underdense amorphous InGaZnO4 of density 5.53 g/cm³, In atom (neighbours O at 2.05, 2.06, 2.10 and 2.11 Å; H at 2.43 Å; nearest metal Zn at 3.18 Å; 2.43 Å from the defect) at interstitial H (charge 0; as H on metal; nearest metals Zn at 1.7 Å, In at 2.4 Å, Zn at 2.7 Å, Zn at 3.0 Å and Zn at 3.8 Å) | HSE06 on r2SCAN geometries (remark: a learned potential made the glass; the structure isn't a minimum in HSE06; this method's Ga and In couplings were 30 to 70% too small in two measured radicals; the isotropic part lacks core polarization; this form is never the stable one in HSE06) | isotropic part of the ¹¹⁵In hyperfine tensor -140 MHz | principal value of A(¹¹⁵In) with the smallest magnitude -136 MHz | ¹¹⁵In A-tensor principal value (middle by absolute value) -139 MHz | ¹¹⁵In HFCC (largest-magnitude principal component) -144 MHz
gas-phase dissociative electron attachment e⁻ + AlH2(iPr) → AlH2 + iPr⁻ | PBE0-D3(BJ)//ωB97X-D3(BJ) (remark: not checked against measurements) | thermochemical threshold at 0 K 3.23 eV